First-principles data

r2SCAN gives Au3Cs3Sb2 (R-3m, no. 166) a net moment of 0.00 μB/atom.
r2SCAN+D4 gives Bi(TeO3)F (P21/c) a static permittivity of 19.7.
PBEsol, harmonic predicts that Mg4CaGeSi2 (P4/mmm, no. 123) (element: Ca) has a lowest optical phonon at Γ (negative if imaginary) by PBEsol of 71 cm⁻¹, a highest phonon at Γ without the LO shift by PBEsol of 428 cm⁻¹, a lowest phonon among the waves that double the cell (negative if imaginary) by PBEsol of 25 cm⁻¹, a most imaginary phonon (negative, or 0 if there is none) by PBEsol of 0 cm⁻¹, a top of the phonon spectrum by PBEsol of 428 cm⁻¹ and a mean phonon frequency by PBEsol of 201 cm⁻¹.
r2SCAN, from the optical spectrum predicts that TlCaLi (Pnma, no. 62) has a plasma energy of the free electrons of 3.61 eV.
r2SCAN+rVV10 predicts that Cu6BaP2 (P4/mmm, no. 123) has an energy of formation of -0.38 eV/atom.
r2SCAN+rVV10, from the Fermi surface predicts that NiPd2Te6 (P-3m1) has a mean plasma frequency of 4.79 eV.
r2SCAN+rVV10 gives layered perovskite MgK2F4 a calculated band gap of 7.49 eV.
r2SCAN gives Rh4SiP (P4/mmm) a volume of 14.1 Å³/atom.